DFT results

Calculations on Li1 N1 Sr1 in P4₂/mmc with HSE06+SOC yield a Seebeck tensor component S_aa at 600 K without doping of -812 μV K⁻¹, a Seebeck tensor component S_aa at 900 K without doping of -561 μV K⁻¹, an undoped c-axis Seebeck coefficient at 600 K of -577 μV K⁻¹ and an undoped c-axis Seebeck coefficient at 900 K of -431 μV K⁻¹.